crystal, space group, case, functional, remark, result, experimental value
Ga5N3PAs, "R3m, no. 160", -, DFT-HSE06, doubtful: it includes the strain energy of another functional's geometry, E_form -0.23 eV per atom, -
Ag3ScGa2Se6, I-4, -, PET-MAD-S 1.6 (machine-learned potential), -, E_form -0.73 eV per atom, -
Zn2Cd5Se3Te4, "R3m, no. 160", "[1-100], [11-20] shear strain component = +1.12%", DFT-r2SCAN, -, calculated minimum vertical band gap 0.608 eV, -
Ni4Pt2FeMn, "Pmm2, no. 25", "(001) plane strained biaxially by +1.6%, remaining dimensions unchanged", DFT-r2SCAN, -, total magnetic moment per atom 1.33 μ_B/atom, -
Pt6TaHf2Sc3, "Cmmm, no. 65", -, SevenNet-l3i5 (machine-learned potential), without LO-TO splitting, top zone-centre optical mode 238 cm-1, -
magnesium orthogermanate, "Cmc2_1, no. 36", -, SevenNet-0 (machine-learned potential), -, E_form -2.27 eV per atom, -
Sn2CaBa3O8, "P-3m1, no. 164", -, DFT-PBEsol, doubtful: two programs disagree under PBEsol, m_h* (harmonic average over directions) 1.068 m_0, -
Co6Mn5Ge, "Immm, no. 71", -, DFT-PBEsol, -, longitudinal wave velocity of the polycrystalline aggregate 6.599 km/s; shear sound speed (polycrystalline) 3.634 km/s; Debye temperature from elastic wave velocities 539.4 K, -
selenium, "R-3m, no. 166", pressure: 1.5 GPa, revTPSS, -, calculated E_gap 0.00 eV, "Se (phase not stated) at ambient pressure: band gap 1.86 eV (single crystal, indirect)"
Co4IrTi, "F-43m, no. 216", +2.4% uniaxial deformation along [001], DFT-r2SCAN, doubtful, DOS near E_F (about ±0.2 eV) 0.745 states/eV per atom; spin polarization around the Fermi energy -29.93 %; maximum spin magnetic moment on a single atom 1.922 μB, -
InFe6Si, "R-3m, no. 166", -, WC, -, DOS near E_F (about ±0.2 eV) 0.819 states/eV per atom; spin polarization around the Fermi energy -30.04 %; maximum spin magnetic moment on a single atom 2.405 μB, -
InYCl6, "C2/c, no. 15", -, r2SCAN+D3(BJ), -, strong optical absorption onset E_onset at 10 μm⁻¹ 4.771 eV; 589 nm reflectivity 9.029 %; refractive index at 589 nm 1.859; k (589 nm) 0.000; refractive index at 193 nm 2.183; k (193 nm) 0.721, -
RuPd3, Pm-3m, -, MACE-MPA-0 (machine-learned potential), -, bulk modulus K 183 GPa, -
LiScHf2O6, R3, on the lattice of LiScPb2O6, GW (G₀W₀@PBEsol), -, calculated E_gap 6.73 eV, -
ZnVAlO4, Imma, no spin, BEEF-vdW, doubtful: it includes the strain energy of another functional's geometry, relative energy vs. FM start 649.1 meV per V atom, -
HfSTe, "Aem2, no. 39", -, r2SCAN+rVV10, -, E_form -1.40 eV per atom, -
Ga2AgCuMn4, "Pm, no. 6", -, PET-OMat-S (machine-learned potential), without LO-TO splitting, top zone-centre optical mode 355 cm-1, -
Ru2Mn2Ti2ZrHf, "P-4m2, no. 115", -, DFT-r2SCAN, doubtful, DOS near E_F (about ±0.2 eV) 0.713 states/eV per atom; spin polarization around the Fermi energy -71.24 %; maximum spin magnetic moment on a single atom 1.835 μB, -
GaInPAs, "Pmm2, no. 25", "biaxial ε_∥ = +0.8%, (001) plane", DFT-PBEsol, doubtful: the gap is so narrow that the bands may be inverted, effective mass of electrons 0.03 m_0, -
ordered Hg0.6Zn0.4Se, "R3m, no. 160", -, PET-MAD-S 1.6 (machine-learned potential), -, isotropic shear modulus μ (Hill approximation) 17.95 GPa; isotropic Young's modulus in the Voigt–Reuss–Hill (VRH) scheme 48.16 GPa; elastic stiffness coefficient c11 75.05 GPa; elastic stiffness coefficient c12 36.41 GPa; elastic stiffness coefficient c13 34.73 GPa; elastic stiffness coefficient c33 97.57 GPa, -
Hg2CdMgSe4, "Pmm2, no. 25", -, DFT-PBEsol, -, lowest zone-centre optic mode frequency (negative when imaginary) 22.86 cm-1, -
stibivanite (Sb2VO5), "C2/c, no. 15", magnetic moments reversed on every other (001) plane, LAK, -, total magnetic moment per atom 0.00 μ_B/atom, -
Sn4AgPd, "P4/mmm, no. 123", -, PET-OMAD-S (machine-learned potential), -, E_form -0.22 eV per atom, -
VHf2S2Se4, "Cm, no. 8", -, rev-vdW-DF2, -, average of the 6 shortest interatomic distances from the V site 2.486 Å, -